slab model of the tetragonal HfO₂ (101) surface (P42/nmc, free-standing, 6 cation layers), indexed on a 3.6 × 3.6 × 5.2 Å cell, with 2 H2O taken up on each face, doped with 2 La for Hf and 1 O vacancy per 45 Å² cell, dopants in the outermost cation layer at the face with the lower vacuum level before doping
functional: one-shot HSE06 on r2SCAN+rVV10 orbitals and geometries
remark: not checked against measurements; includes the doped film's leaving its phase; includes a lasting rearrangement of the host
solution energy E_sol of La from hexagonal La₂O₃, with release of monoclinic HfO₂: -0.774 eV per La

unsupported (010) nanosheet comprising 6 cationic layers of orthorhombic Pca21-ZrO₂, La-doped in the outermost cation plane, 2 Zr replaced and 1 O removed per 2×1 cell of 54 Å², no adsorbates, polar axis c
functional: PBEsol on r2SCAN+rVV10 geometries
remark: not checked against measurements; includes a lasting rearrangement of the host
solution energy E_sol of La from hexagonal La₂O₃, with release of monoclinic ZrO₂: -0.497 eV per La
vacuum-level step change ΔΔE_vac (doped minus undoped, dopant side minus opposite side): -1.92 eV

isolated slab with 6 metal-atom layers built from bulk P21/c Hf₀.₅Zr₀.₅O₂ in the (1̄11) orientation, 2×1 cell with Hf and Zr in alternating planes, unpassivated surfaces, 2 La replacing Hf and 1 O vacancy per 88-Å² cell, dopants centrally placed
functional: r2SCAN+rVV10
remark: not checked against measurements
solution energy E_sol of La from hexagonal La₂O₃, with release of monoclinic HfO₂: 1.120 eV per La
magnitude of the dopant-induced change in the vacuum potential step across the slab: 0.34 eV